Computed values

Crystal & Space group & Method & Calculated VBM–CBM gap [eV] \\
\hline
trigonal Ba$_3$Al$_2$MoO$_9$ & P-3m1 & hybrid DFT (HSE06) & 3.3 \\
trigonal ordered Mg$_{0.5}$Cd$_{0.5}$S$_{0.5}$Te$_{0.5}$ & P3m1 & vdW-DF3-opt2 & 0.5 \\
rhombohedral BaAlCu$_2$ & R3m & WC & 0.0 \\
rhombohedral ordered Mg$_{0.25}$Hg$_{0.75}$S$_{0.5}$Se$_{0.5}$ & R3m & DFT (PBEsol) & 0.0 \\